First-principles data

Formula & Symmetry & Case & Theory & Remark & Formation energy [eV] \\
\hline
TiPdTe$_4$ & P$\bar{3}$m1 & neutral Te-on-Pd antisite (Te$_{\mathrm{Pd}}$), 24-atom cell, μ$_i$ = μ$_i$(pure element) & DFT-HSE06 & doubtful: it includes the strain energy of another functional's geometry & 2.2 \\